Simulation summary

Calculations on the band of the O-H stretch of weakly hydrogen-bonded OH bonded to Si (the higher in wavenumber of 2 such; 2 modes per cell) at the reacting site before the step Ge-O-H* + HfCl4 → Ge-O-HfCl3* + HCl (earlier: GeCl4 binds at O-H and loses Cl as HCl, then H2O replaces the grafted group's Cl with OH, releasing HCl (three times)) on α-cristobalite SiO2(101) with 4.9 single silanols per nm² (1.6 nm² cell) with DFT-PBEsol (remark: not checked against measurements) yield an I_IR per cell (E ⊥ surface) of 3.5 km/mol.